Computed values

Q: What does rev-vdW-DF2 give for CaCo2Ge2 in I4/mmm?
A: The density of states within about 0.2 eV of the Fermi energy is 0.448 states/eV per atom.

Q: What does PET-OMat-S (machine-learned potential) give for K2RbTlI4 in P2/m?
A: The lowest zone-centre optic mode frequency (negative when imaginary) is 23.97 1/cm.

Task: estimate the DD-r²SCANH result for GeBiTe3 in R-3, No. 148 (ε_[1-100] = +3%, uniaxial).
Answer: calculated lowest direct bandgap 0.764 eV

Task: estimate the DFT-r2SCAN result for CaSc2ZrO6 in R3, No. 146.
Answer: atomic volume 12.5 A^3/atom

Q: What does DFT (LDA) give for BaMg2O3 in Immm, No. 71?
A: The calculated lowest direct bandgap is 3.237 eV.

Q: What does DFT-PBEsol give for Tl4Bi in P-3m1, No. 164?
A: The density of states within about 0.2 eV of the Fermi energy is 0.460 states/eV per atom.

Task: estimate the PET-OMAD-S (machine-learned potential) result for GaAl3As2BiSb in Cm, No. 8.
Answer: compression modulus 54 GPa

Q: What does RS-DDH give for RbZnLuBr6 in P312?
A: The calculated electronic band gap is 6.00 eV.

Q: What does DFT-r2SCAN give for K2ScSbS4 in P2/m, No. 10?
A: The formation enthalpy is -1.43 eV/atom.

Task: estimate the AM05 result for YNi2GeP in I4mm, No. 107.
Answer: density of states within about 0.2 eV of the Fermi energy 0.445 states/eV per atom

Task: estimate the DFT-HSE06 result for Au9InSb2 in P-3m1.
Answer: formation enthalpy 0.01 eV/atom

Q: What does DFT-HSE06 give for NaO2F2 in C2/m?
A: The density of states within about 0.2 eV of the Fermi energy is 0.299 states/eV per atom.